First-principles data

Ca₈GaSn₂ in C2/m, No. 12
functional: DFT-r2SCAN
net moment: 0.2 μB/atom

K2SrP4O12 in I-4
functional: DFT-r2SCAN
shear modulus: 23.5 GPa
Young's modulus: 55.4 GPa
Poisson ratio: 0.18
density: 2.84 g/cm³
hydrostatic bulk modulus: 28.7 GPa
universal anisotropy index: 0.13
measured: density 2.838 g/cm³ (tetragonal, X-ray diffraction)

Sr2Pd4CuGa3 in P-4m2
functional: DFT-r2SCAN
interband ε2 (3 eV): 7.1
interband ε2 (5 eV): 4.0

RhPdSi in F4̄3m, No. 216
functional: DFT-r2SCAN
permittivity at 633 nm (ε1): -4.5
permittivity at 633 nm (ε2): 20

Cs2MgSe2 in Ibam
functional: r2SCAN+rVV10
energy above hull: 0.0 meV/atom
cohesive energy: 3.25 eV/atom
density: 4.07 g/cm³

CsK₂CuS₂ in Pnnm, No. 58
functional: r2SCAN+rVV10
distance to the next valence band: 0.00 eV

Ba₅Rh₂Au in I4/mcm, No. 140
functional: DFT-r2SCAN
electrons per atom (filled shells, Ba 5p): 6.0
band centre from the Fermi level (filled shells, Ba 5p): -14.06 eV
electrons per atom (filled shells, Rh 4d): 9.0
band centre from the Fermi level (filled shells, Rh 4d): -1.68 eV
electrons per atom (filled shells, Au 5d): 9.9
band centre from the Fermi level (filled shells, Au 5d): -4.43 eV

PbMgCdCl₆ in P3̄1c, No. 163
functional: DFT-HSE06
computed band gap: 4.8 eV

CsPb₂F₇ in Cmmm, No. 65
functional: DFT-r2SCAN
states at the Fermi level per eV per atom of its element (Pb 6s): 0.52
states at the Fermi level per eV per atom of its element (Pb 6p): 0.031
states at the Fermi level per eV per atom of its element (F 2p): 0.17

Y5TaRu6 in Immm
functional: DFT-r2SCAN
field gradient Vzz (Ta): 3.11 ×10²¹ V/m²
field gradient's asymmetry (Ta): 0.19
quadrupole coupling size (Ta): 239 MHz
highest NQR line (Ta): 50.9 MHz

K₃InCl₄ in Cmmm, No. 65
functional: r2SCAN+rVV10
electron density of states mass: 1.2 m_e
effective density of conduction states at 300 K: 3.4e+19 per cm³
distance to the next conduction band: 0.59 eV
hole mass: 6.9 m_e
hole density of states mass: 13 m_e
effective density of valence states at 300 K: 1.1e+21 per cm³

NiSnTaO₆ in P4₂nm, No. 102
functional: r2SCAN+U
electrons per atom (filled shells, Ta 5d): 2.3
band centre from the valence band top (filled shells, Ta 5d): -4.19 eV
electrons per atom (filled shells, O 2p): 5.0
band centre from the valence band top (filled shells, O 2p): -2.99 eV